compound, case, theory, remark, IIR per cell (E ⊥ surface) [km/mol]
α-cristobalite SiO2(101) with 4.9 single silanols per nm², "band of the Hf-N stretch of N bonded to two C and Hf (mixed with the skeletal bend at N bonded to two C and Hf; rock of CH3 bonded to N; 2 modes per cell) at the reacting site after the step Ge-O-H* + Hf(NMe2)4 → Ge-O-Hf(NMe2)3* + HNMe2 (earlier: GeCl4 binds at O-H and loses Cl as HCl, then H2O replaces the grafted group's Cl with OH, releasing HCl (three times)), 1.6 nm² cell", PBEsol, not checked against measurements; the product may have lower forms, 1.7